Computed values

Task: estimate the DFT-PBEsol result for tetragonal cobalt nickel silicide CoNiSi₂ (P4/mmm).
Answer: DOS within ~0.2 eV of E_F 0.518 states/eV per atom

Q: What does DFT (LDA) give for Ti2CrCN2 (P-3m1)?
A: The DOS within ~0.2 eV of E_F is 0.303 states/eV per atom, the degree of spin polarisation around E_F is -16.99 % and the highest spin magnetic moment among all atomic sites is 2.378 μ_B.